Computed values

amorphous Ga-Zn-O with Ga:Zn = 5:1, Ga atom (with a share of the trapped electrons; neighbours O at 1.80, 1.90 and 1.96 Å; nearest metal Ga at 2.35 Å; 1.77 Å from the defect) at an O vacancy holding one H (charge -1; as H on metal; the missing O was bonded to 3 Ga; nearest metals Ga at 1.8 Å, Ga at 1.8 Å, Ga at 1.9 Å, Zn at 3.6 Å and Ga at 3.6 Å) | r2SCAN (remark: a learned potential made the glass; metals trap two of the electrons) | gain of s electrons in the atom's sphere (relative to the same atom without the defect): 0.11